Simulation summary

| Formula | Case | Method | Remark | Result |
|---|---|---|---|---|
| halite-type Al₀.₆₇Sc₀.₃₃N with gallium replacing 8.33% of the host cations | σ = 0, single SQS configuration, Al₂₈Sc₁₆Ga₄N₄₈ | r²SCAN+rVV10 | this method missed its lab check | E − Ewz 140.2 meV per formula unit |
| WO(N(CH₃)₂) adsorbed on the W(110) surface | - | RPBE//rev-vdW-DF2 | the same calculation in rev-vdW-DF2 missed its lab check | formation energy E_f with respect to solid tungsten and gaseous CH₄, NH₃, H₂O and H₂ 1.08 eV |
| O interstitial near the amorphous HfO₂/amorphous InGaZnO₄ interface | d = 1.4 Å from interface 1 into a-InGaZnO₄, bonding: 1 O (q = +2), 1 Ga + 3 Zn (q = -2) | HSE06 hybrid DFT | one site in one model; the defect moves or rebonds away from this site | integrated spin density in charge state +2 2 μ_B; nearest-neighbor distance of the O atom, to O, charge state +2 1.191 Å; IAO-based partial atomic charge on O at total charge +2 0.00 e; largest atomic Hirshfeld spin population, on O, charge state +2 1.03 μ_B |
| otherwise H-covered GaN(0001) | reaction GaH(g) + NH2* → NH(GaH2)* (insertion in a surface bond) at a surface Ga atom, H on three top atoms in four, a neighbouring Ga bears H, 1.05 nm² cell | rev-vdW-DF2//r²SCAN+rVV10 | not checked against measurements; the surface rearranged as it relaxed | activation energy with respect to the adsorbed reactant 2.56 eV; TS energy vs. separated reactants -0.08 eV; reverse activation barrier Ea(rev) 1.64 eV |